Calculated properties

Within harmonic transition-state theory on r²SCAN+rVV10//rev-vdW-DF2, the reaction Ru(CH3C(O)CHC(CH2)O)(acac)* → Ru(acac)* + CH3C(O)CHC(CH2)O* on Ru(10-15) (acac: acetylacetonate) (remark: the same calculation in rev-vdW-DF2 missed its lab check on barriers) is found to have a log10 of the forward rate coefficient in s⁻¹ at 200 °C of 2.6, a log10 of the forward rate coefficient in s⁻¹ at 300 °C of 4.5, a log10 of the forward rate coefficient in s⁻¹ at 400 °C of 5.9 and a log10 of the reverse rate constant in s⁻¹ at 300 °C, per site at unit coverages of 2.5.
Ti(C<sub>2</sub>H<sub>5</sub>)F<sub>3</sub>(ads) → Ti(C<sub>2</sub>H<sub>4</sub>)F<sub>3</sub>(ads) + H(ads) on Al-terminated γ-TiAl(110) was studied in rev-vdW-DF2 (remark: this method puts whole depositions too far uphill), where its reaction energy E<sub>rxn</sub>, non-interacting separate adsorbates equals 0.18 eV.
Within DFT-PBEsol, randomly placed P atoms on Si sites in WSi2 [I4/mmm] (5.8 per 100 lattice sites, or 9% of the Si sites) is found to have a typical nearest-neighbour P–P separation of 3.04 Å, a typical nearest-neighbor distance from P to W of 2.56 Å, a typical nearest-neighbor distance from P to Si of 2.61 Å, a typical nearest-neighbour W–W separation of 3.18 Å, a typical nearest-neighbor distance from W to Si of 2.59 Å and a typical nearest-neighbour Si–Si separation of 2.59 Å.
Within transition-state theory on rev-vdW-DF2//r²SCAN+rVV10, bis(ethylcyclopentadienyl)ruthenium adsorbed on a full inhibitor layer of (dimethylamino)trimethylsilane (bound by SiMe3(NMe2) → SiC5H14N* + ½ H2; 2.0 per nm²) on bare Co(0001) (1.47 nm² cell, gas at 10 Pa) (remark: not checked against measurements; with estimated vibrations) is found to have a common logarithm of the fraction of sites occupied by the intact molecule at equilibrium at 250 °C, disregarding reactions of -7.6.
Within r²SCAN+rVV10, the etch step (*Ge)(*GeH)GeF2 + HCl(g) → (*Ge)GeClF2 + *GeH2 (HCl breaking the Ge-Ge chain bond; once the site has reacted with 1 HF) on Ge(110) surface with each topmost Ge atom bonded to one H atom (in-plane cell area of 1.36 nm²) is found to have a dipole change Δμ per cell along the outward surface normal (TS minus starting surface) of -0.27 e Å, a Hirshfeld partial charge on the reacting chlorine in the transition state of -0.13 e, a Hirshfeld partial charge on the reacting hydrogen in the transition state of -0.01 e and a Δμ<sub>⊥</sub> per cell (initial surface → adsorbed products, outward positive) of -0.22 e Å.
the gas-phase dissociative electron attachment e⁻ + ZnMe(CH2SiMe3) → Zn(CH2SiMe3)⁻ + CH3 was studied in r²SCAN-D4//ωB97X-D3(BJ) (remark: not checked against measurements), where its thermodynamic threshold (T = 0 K) equals 1.92 eV.
A freestanding 3.1-nm-thick (100)-oriented thin film of cobalt disilicide (CoSi<sub>2</sub>) [Fm-3m] (23 atomic planes, top and bottom surfaces terminated by silicon) was studied in RPBE on rescaled r²SCAN geometries (remark: this method missed its lab check on elements' work functions), where its Φ equals 4.69 eV.
An interstitial P atom in 2H-tungsten diselenide [P6<sub>3</sub>/mmc] (under the most favourable growth conditions for the dopant, Δμ_P = 0 eV relative to the elemental phase) was studied in r²SCAN+rVV10 with HSE06 band edges (remark: a lower state may be missing; not checked against measurements), where its defect formation energy of the +1 charge state for E<sub>F</sub> at the valence band edge equals 3.03 eV, its defect formation energy of the 0 charge state for E<sub>F</sub> at the valence band edge equals 3.10 eV, its defect formation energy of the -1 charge state for E<sub>F</sub> at the valence band edge equals 3.32 eV and its energy of defect formation with the Fermi level at the gap centre equals 2.57 eV.